crystal	space group	system	functional	result
monoclinic In5P3As2	Cm, No. 8	+2.4% [010] uniaxial strain, lateral dimensions fixed	DFT-r2SCAN	average nearest-neighbour interatomic distance 2.588 Å; shortest As–neighbor distance in the first coordination shell 2.647 Å; longest As–neighbour distance in the first coordination sphere 2.655 Å
rhombohedral CuIn	R-3m, No. 166	at the lattice parameters of AuIn	DFT-PBEsol	average nearest-neighbour interatomic distance 2.827 Å; average nearest-neighbor distance at the 6-coordinate Cu site 2.827 Å
tetragonal NbAs2	I4/mmm, No. 139	at the lattice parameters of NbSi2	DFT-PBE	average nearest-neighbour interatomic distance 2.689 Å; average nearest-neighbor distance at the 10-coordinate As site 2.712 Å
Mg2Sc2AlGaO8	Pm	+1.6% uniaxial strain along [100], other dimensions held	DFT (LDA)	average nearest-neighbour interatomic distance 1.935 Å; shortest Ga–neighbor distance in the first coordination shell 1.896 Å; longest Ga–neighbour distance in the first coordination sphere 1.941 Å
Ge2SSe	-	sheet, +1.2% biaxial strain in its plane	DFT-PBEsol	average nearest-neighbour interatomic distance 2.436 Å; thickness between the outermost atoms 2.478 Å; shortest Ge–neighbor distance in the first coordination shell 2.363 Å; longest Ge–neighbour distance in the first coordination sphere 3.030 Å
Na2BiVO6	R3	on the lattice of Na2BiNbO6	DFT-PBEsol	average nearest-neighbour interatomic distance 1.999 Å; average nearest-neighbor distance at the 6-coordinate V site 1.927 Å
tetragonal K2Na2OI2	I4/mmm, No. 139	shear strain of +3.6% between the [100] and [001] directions	DFT-r2SCAN	average nearest-neighbour interatomic distance 2.598 Å; shortest Na–neighbor distance in the first coordination shell 2.220 Å; longest Na–neighbour distance in the first coordination sphere 2.220 Å
tetragonal BaSrTi2O6	I4mm, No. 107	shear strain of +1.5% between the [001] and [100] directions	DFT-PBE	average nearest-neighbour interatomic distance 2.045 Å; shortest Sr–neighbor distance in the first coordination shell 2.675 Å; longest Sr–neighbour distance in the first coordination sphere 3.055 Å
CrSe2	-	sheet	DFT-PBE	average nearest-neighbour interatomic distance 2.489 Å; thickness between the outermost atoms 2.984 Å; cell parameter a 3.452 Å; average nearest-neighbor distance at the 6-coordinate Cr site 2.489 Å
hexagonal MoVS4	P-6m2, No. 187	+1.5% (0001) biaxial strain, out-of-plane dimension fixed	PBE+D3(BJ)	average nearest-neighbour interatomic distance 2.384 Å; shortest Mo–neighbor distance in the first coordination shell 2.408 Å; longest Mo–neighbour distance in the first coordination sphere 2.408 Å
rhombohedral Nb3Mo3Co7	R3m, No. 160	+2% [0001] uniaxial strain, lateral dimensions fixed	DFT (LDA)	average nearest-neighbour interatomic distance 2.463 Å; shortest Mo–neighbor distance in the first coordination shell 2.455 Å; longest Mo–neighbour distance in the first coordination sphere 3.005 Å
orthorhombic VWSi4	F222, No. 22	at the lattice parameters of TiWSi4	DFT (LDA)	average nearest-neighbour interatomic distance 2.497 Å; average nearest-neighbor distance at the 14-coordinate V site 2.779 Å